gas-phase reaction ZrCp2Me2 → ZrCpMe2 + Cp by a collision-limit estimate on PBE0-D3(BJ) (remark: not checked against measurements) => log10 of the upper-bound first-order rate constant (s⁻¹) in the high-pressure limit at 200 °C -23.8, log10 of the upper-bound first-order rate constant (s⁻¹) in the high-pressure limit at 300 °C -15.8, log10 of the upper-bound first-order rate constant (s⁻¹) in the high-pressure limit at 400 °C -10.3